First-principles data

DFT-HSE06 predicts that the (10-11) face of hexagonal lanthana [P-3m1] (5.9 Å film) has a surface formation energy of 0.94 J m-2.
DFT-r2SCAN gives the (11-20) surface of Nb2Ru [P-3m1] (6.7 Å film) a surface formation energy of 2.54 J m-2.
DFT (LDA) predicts that the (110) face of Pb2CdSnTe4 [P4mm] (15.8 Å film) (remark: doubtful: it includes the strain energy of another functional's geometry) has a surface formation energy of 0.26 J m-2.
r²SCAN+rVV10 predicts that the (001) face of Pd2Ni [Immm] (12.2 Å film) (remark: doubtful: it includes the strain energy of another functional's geometry) has a surface formation energy of 2.14 J m-2.
r²SCAN+rVV10 predicts that the (0001) face of IrAl3 [P63/mmc] (3.9 Å film) (remark: doubtful: it includes the strain energy of another functional's geometry) has a surface formation energy of 1.95 J m-2.
MACE-MPA-0 (machine-learned potential) gives the (100) face of LaRhNiSi2 [P4/nmm] (6.1 Å film) a surface formation energy of 1.33 J m-2.
DFT-PBEsol predicts that the (100) face of YNbAsO [P4/nmm] (5.9 Å film) has a surface formation energy of 1.73 J m-2.
DFT (LDA) gives the (001) face of PuPt [Cmcm] (8.5 Å film) (remark: doubtful: it includes the strain energy of another functional's geometry) a surface formation energy of 1.57 J m-2.
DFT-PBEsol predicts that the (100) face of SrMnPdAs2 [I-4m2] (4.2 Å film) has a surface formation energy of 0.90 J m-2.
DFT-HSE06 gives the (100) face of Pt4Ni3Sn [I4/mmm] (5.8 Å film) (remark: doubtful: it includes the strain energy of another functional's geometry) a surface formation energy of 1.66 J m-2.
DFT-PBEsol gives the (100) face of Pb4SnSe2Te3 [Imm2] (8.9 Å film) a surface formation energy of 0.29 J m-2.
DFT-PBEsol gives the (001) face of Pt2Cu [Cmcm] (3.9 Å film) a surface formation energy of 2.24 J m-2.